Crystal & Symmetry & Case & Theory & Remark & Computed energy gap [eV] & measured \\
\hline
tetragonal HfZr$_2$SiO$_8$ & I$\bar{4}$, #82 & +3% shear strain between [001] and [100] & GGA-PBE & - & 4.1 & - \\
GaAs & - & -2% biaxial strain in the (110) plane & HSE06@PBE & - & 1.4 & unstrained GaAs (zincblende, F-43m): band gap = 1.43 eV \\
monoclinic AlB$_4$N$_3$As$_2$ & Cm, #8 & - & GFN1-xTB (tight binding) & doubtful: it relaxed to a cell whose proportions differ from the given one's by over 8% & 0.5 & - \\
rhombohedral Cs$_4$NiAs$_2$Cl$_{12}$ & R$\bar{3}$m, #166 & - & GGA-PBEsol & - & 0.8 & - \\